Simulation summary

Task: estimate the PET-OMat-S (machine-learned potential) result for trigonal PtRu4 (space group P-3m1).
Answer: lowest optical phonon at the zone centre (negative if imaginary) 30.71 cm⁻¹

Task: estimate the PET-MAD-S 1.6 (machine-learned potential) result for monoclinic VTa3O10 (space group Pm) (+1.5% biaxial strain in the (100) plane).
Answer: lowest optical phonon at the zone centre (negative if imaginary) -191.3 cm⁻¹

Task: estimate the DFT-r2SCAN result for cubic WO3 (+1.5% biaxial strain in the (110) plane).
Answer: lowest optical phonon at the zone centre (negative if imaginary) -346.5 cm⁻¹

In the lab, unstrained Y2O3 (Ia-3) shows an electronic permittivity of 3.72 (square of refractive index) and a refractive index of 1.92 (at 589 nm).
Q: What does DFT-PBE give for rhombohedral Y2O3 (space group R-3c) (+1.5% biaxial strain in the (0001) plane)?
A: The lowest optical phonon at the zone centre (negative if imaginary) is 141.3 cm⁻¹, the mean electronic relative permittivity is 4.161, the long-wavelength refractive index (mean over directions) is 2.040 and the birefringence (extraordinary less ordinary index) is -0.068.

Q: What does MACE-MPA-0+D3(BJ) (machine-learned potential) give for wurtzite InSb (space group P6_3mc) (-1.6% biaxial strain in the (0001) plane)?
A: The lowest optical phonon at the zone centre (negative if imaginary) is 30.36 cm⁻¹.

Q: What does MACE-MPA-0 (machine-learned potential) give for tetragonal ordered Cd0.25Zn0.75O (space group I-42m)?
A: The lowest optical phonon at the zone centre (negative if imaginary) is 100.5 cm⁻¹.

Q: What does MACE-MPA-0+D3(BJ) (machine-learned potential) give for tetragonal LuSi2TaO8 (space group I-4)?
A: The lowest optical phonon at the zone centre (negative if imaginary) is 137.3 cm⁻¹.

Q: What does DFT-PBE give for In2AlSbAs2 (space group I-4m2) (-3% biaxial strain in the (001) plane)?
A: The lowest optical phonon at the zone centre (negative if imaginary) is 37.16 cm⁻¹.

Task: estimate the DFT-PBEsol result for rhombohedral ordered Cd0.5Zn0.5S (space group R3m).
Answer: lowest optical phonon at the zone centre (negative if imaginary) 55.25 cm⁻¹

Task: estimate the SevenNet-0 (machine-learned potential) result for orthorhombic Al6Ni3Rh2Ru (space group Pmm2).
Answer: lowest optical phonon at the zone centre (negative if imaginary) 90.86 cm⁻¹

Task: estimate the PET-OMAD-S (machine-learned potential) result for orthorhombic ZrO2 (space group Pca2_1) (+0.5% biaxial strain in the (001) plane).
Answer: lowest optical phonon at the zone centre (negative if imaginary) 111.8 cm⁻¹

Task: estimate the PBE+D3(BJ) result for tetragonal HgCdBr2I2 (space group P-4m2) (+1.5% biaxial strain in the (001) plane).
Answer: lowest optical phonon at the zone centre (negative if imaginary) 13.34 cm⁻¹

Q: What does PET-OMat-S (machine-learned potential) give for orthorhombic Co2PdPt (space group Pmmm)?
A: The lowest optical phonon at the zone centre (negative if imaginary) is 91.17 cm⁻¹.

Task: estimate the PET-OMat-S (machine-learned potential) result for K3Au3Sb2 (space group R-3m).
Answer: lowest optical phonon at the zone centre (negative if imaginary) 26.61 cm⁻¹

Q: What does WC give for a sheet of WS2 (-0.8% biaxial strain in its plane)?
A: The lowest optical phonon at the zone centre (negative if imaginary) is 295.4 cm⁻¹.

Task: estimate the CHGNet 0.3.0 (machine-learned potential) result for trigonal MoVN2 (space group P-3m1) (-3% biaxial strain in the (0001) plane).
Answer: lowest optical phonon at the zone centre (negative if imaginary) 96.53 cm⁻¹

Q: What does DFT (LDA) give for alpha-Ti (+1% uniaxial strain along [1-100])?
A: The lowest optical phonon at the zone centre (negative if imaginary) is 107.0 cm⁻¹.

Q: What does DFT-r2SCAN give for tetragonal ordered In0.5Ga0.5Te (space group I4/mcm) (+2.4% biaxial strain in the (001) plane)?
A: The lowest optical phonon at the zone centre (negative if imaginary) is -37.53 cm⁻¹.

Q: What does DFT-PBEsol give for anatase TiO2 (+1.5% shear strain between [110] and [001]) (remark: doubtful: the differences between the cells may be largely numerical noise or rounding)?
A: The lowest optical phonon at the zone centre (negative if imaginary) is 139.7 cm⁻¹.

Q: What does SevenNet-0 (machine-learned potential) give for cubic HfZrPb2O6 (space group Fm-3m)?
A: The lowest optical phonon at the zone centre (negative if imaginary) is -175.2 cm⁻¹.

Task: estimate the GFN1-xTB (tight binding) result for trigonal Sn3Ge2Si (space group P3m1).
Answer: lowest optical phonon at the zone centre (negative if imaginary) 27.79 cm⁻¹

Task: estimate the PET-OMAD-S+D3(BJ) (machine-learned potential) result for trigonal In3P2Sb (space group P3m1).
Answer: lowest optical phonon at the zone centre (negative if imaginary) 38.00 cm⁻¹

Task: estimate the MACE-MPA-0 (machine-learned potential) result for trigonal HgCdSSe (space group P3m1) (+1.6% uniaxial strain along [0001]).
Answer: lowest optical phonon at the zone centre (negative if imaginary) 29.17 cm⁻¹

Q: What does DFT-PBE give for tetragonal Si2CGe (space group P-4m2) (+2% biaxial strain in the (001) plane)?
A: The lowest optical phonon at the zone centre (negative if imaginary) is 149.6 cm⁻¹.